First-principles data

## SrZnGe (No. 194)
DFT (r2SCAN) results
formation energy per atom: -0.63 eV atom⁻¹

## LaLu₃O₆ (No. 26)
DFT (PBE) results
formation energy per atom: -3.42 eV atom⁻¹

## KInI2 (P4/mmm)
DFT (r2SCAN) results
formation energy per atom: -1.11 eV atom⁻¹

## LuPd2Al (Fm-3m)
DFT (PBE) results
formation energy per atom: -0.88 eV atom⁻¹

## CrBTeO₅ (No. 11)
r²SCAN+U results
formation energy per atom: -1.96 eV atom⁻¹

## LiNbN₂ (No. 10)
r²SCAN+rVV10 results
formation energy per atom: -1.08 eV atom⁻¹

## Rb₂ZnF₄ (No. 55)
r²SCAN+rVV10 results
formation energy per atom: -2.80 eV atom⁻¹

## NaInSe₂ (No. 166)
hybrid DFT (HSE06) results
formation energy per atom: -0.93 eV atom⁻¹

## Ca4MnO5 (C2/m)
r²SCAN+U results
formation energy per atom: -3.01 eV atom⁻¹

## Cs₃PO₃Se (No. 11)
DFT (r2SCAN) results
formation energy per atom: -2.08 eV atom⁻¹

## MnFeAlO4 (Imma)
r²SCAN+U results
formation energy per atom: -2.32 eV atom⁻¹

## KTbTe₄ (No. 125)
DFT (r2SCAN) results
formation energy per atom: -1.11 eV atom⁻¹

## CaAgBr₃ (No. 164)
optB86b-vdW results
formation energy per atom: -1.36 eV atom⁻¹

## U3O8 (P-62m)
DFT (r2SCAN) results
formation energy per atom: -3.43 eV atom⁻¹
experiment: U3O8 (Amm2): formation enthalpy -3.365 eV/atom (298 K)

## LiNi₂H₃ (No. 164)
DFT (r2SCAN) results
formation energy per atom: -0.15 eV atom⁻¹

## LiV3O6(TeO3)2 (P-1)
DFT (r2SCAN) results
formation energy per atom: -2.03 eV atom⁻¹

## Np₂AgAu₃Ge₄ (No. 115)
DFT (r2SCAN) results
formation energy per atom: -0.40 eV atom⁻¹

## CsMg₄Sb₂P (No. 123)
r²SCAN+rVV10 results
formation energy per atom: -0.67 eV atom⁻¹

## VRuP (No. 62)
DFT (r2SCAN) results
formation energy per atom: -0.80 eV atom⁻¹

## α-RuP₄ (No. 14)
DFT (r2SCAN) results
formation energy per atom: -0.51 eV atom⁻¹

## HfTiRh₂Sb₂ (No. 122)
DFT (r2SCAN) results
formation energy per atom: -0.99 eV atom⁻¹

## MnTiI2Cl2 (P2/m)
r²SCAN+U+rVV10 results
formation energy per atom: -1.34 eV atom⁻¹

## Nd2Hf2O7 (Fd-3m)
DFT (r2SCAN) results
formation energy per atom: -3.80 eV atom⁻¹

## KLiYF₅ (No. 14)
DFT (r2SCAN) results
formation energy per atom: -3.81 eV atom⁻¹